Formula	Space group	Case	Method	Remark	Result
KTlCl2	R-3m	neutral K vacancy, 28-atom cell	r2SCAN	-	net spin magnetization integrated over the cell 1 μB; max. atomic spin moment ms 0.074 μB
Li₂O(101) surface	P4₂/mnm, No. 136	10.0 Å thick	optB88-vdW	-	valence band maximum below the vacuum level 4.04 eV
Ta₂CrS₆	P3̄1m, No. 162	-	r2SCAN	doubtful: it includes the strain energy of another functional's geometry	formation energy referenced to the P3̄m1 phases of TaS₂ and CrS₂ -168.7 meV/atom
CoPt5	Cmmm	(010) surface, 5.8 Å film	r2SCAN	-	specific surface energy 1.84 J m-2
NiBi₂O₆	Pnnm, No. 58	-	LDA	-	electronic density of states near the Fermi level (within about 0.4 eV) 0.303 states/eV per atom
TiMoGe₄	C2/m, No. 12	neutral missing molybdenum atom, 36-atom simulation cell	r2SCAN	-	mean radial displacement of the defect's first coordination shell (positive outward) -0.026 Å; maximum atomic displacement in the host lattice 0.078 Å
Ge₆S₃SeTe₂	P1, No. 1	bismuth replacing tellurium (site 1 of 2), on 1 of 4 sublattice sites	HSE06	-	theoretical widest band gap in the vicinity of the Fermi level 0.400 eV; theoretical gap between the highest occupied and lowest unoccupied levels 0.000 eV
CaYPd6	P-6m2	neutral Pd vacancy (site 2 of 2), 24-atom cell, from the pure elements	HSE06	doubtful: it includes the strain energy of another functional's geometry	formation enthalpy 1.28 eV
TaPt₃Se₈	P3̄m1, No. 164	neutral platinum antisite on the selenium site (site 1 of 4), 36-atom simulation cell	HSEsol	-	electronic density of states near the Fermi level (within about 0.4 eV) 0.171 states/eV per atom
HfAg3S4	P-43m	neutral Hf vacancy, 32-atom cell, from the pure elements	PBEsol	-	formation enthalpy 7.34 eV
La₃FeGa₃Ge₂(101̄0) surface	P6̄2m, No. 189	6.2 Å thick	r2SCAN	-	electron work function 3.28 eV
Ti₄TaAl₂C₃	R3m, No. 160	boron replacing carbon (site 3 of 3), on 1 of 12 sublattice sites	HSE06	-	electronic density of states near the Fermi level (within about 0.4 eV) 0.269 states/eV per atom